We ran DFT-r2SCAN on Cu2CdSiSe2Te2 (C2) and found that its density is 5.622 g/cm^3, its mean nearest-neighbour distance is 2.448 angstrom, its a-axis lattice constant is 12.72 angstrom, its lattice constant b is 5.954 angstrom, its lattice parameter c is 5.932 angstrom and its β angle of the conventional unit cell is 116.5 deg.
We ran DFT-PBEsol on MgMn2NP (Cmcm) and found that its density is 5.378 g/cm^3, its mean nearest-neighbour distance is 1.953 angstrom, its a-axis lattice constant is 3.030 angstrom, its lattice constant b is 11.10 angstrom, its lattice parameter c is 6.579 angstrom and its ⟨d_NN⟩ (Mg site, 4-fold coordination) is 2.253 angstrom.
When MgP4O8 (P-1) is calculated with DFT-HSE06, the density is 2.653 g/cm^3, the mean nearest-neighbour distance is 1.644 angstrom, the a-axis lattice constant is 5.724 angstrom, the lattice constant b is 5.787 angstrom, the lattice parameter c is 6.234 angstrom and the ⟨d_NN⟩ (P site, 6-fold coordination) is 2.177 angstrom.
We ran DFT-PBEsol on LuCoAl4 (Cmcm) and found that its density is 5.793 g/cm^3, its mean nearest-neighbour distance is 2.507 angstrom, its a-axis lattice constant is 3.989 angstrom, its lattice constant b is 15.18 angstrom, its lattice parameter c is 6.473 angstrom and its ⟨d_NN⟩ (Lu site, 15-fold coordination) is 3.104 angstrom.
When lead selenide (I4/mmm) is calculated with r²SCAN+rVV10, the density is 8.179 g/cm^3, the mean nearest-neighbour distance is 3.071 angstrom, the a-axis lattice constant is 4.343 angstrom, the lattice parameter c is 6.161 angstrom and the ⟨d_NN⟩ (Se site, 3-fold coordination) is 3.071 angstrom. Experiment gives PbSe (Fm-3m) a density of 8120 kg/m³, or 8.12 g/cm³.
When CdHgBe2S4 (cadmium mercury beryllium sulfide) (I-42m) is calculated with DFT-r2SCAN, the density is 4.899 g/cm^3, the mean nearest-neighbour distance is 2.253 angstrom, the a-axis lattice constant is 5.246 angstrom, the lattice parameter c is 11.31 angstrom and the ⟨d_NN⟩ (Be site, 4-fold coordination) is 2.161 angstrom.
When VTe (Cmcm) is calculated with DFT-PBEsol, the density is 7.168 g/cm^3, the mean nearest-neighbour distance is 2.756 angstrom, the a-axis lattice constant is 4.194 angstrom, the lattice constant b is 7.197 angstrom, the lattice parameter c is 5.481 angstrom and the ⟨d_NN⟩ (Te site, 6-fold coordination) is 2.773 angstrom.
We ran DFT-r2SCAN on Al3Sc2In2N7 (aluminum scandium indium nitride) (I4/mmm) and found that its density is 5.559 g/cm^3, its mean nearest-neighbour distance is 2.057 angstrom, its a-axis lattice constant is 3.135 angstrom, its lattice parameter c is 30.31 angstrom and its ⟨d_NN⟩ (Al site, 6-fold coordination) is 2.147 angstrom.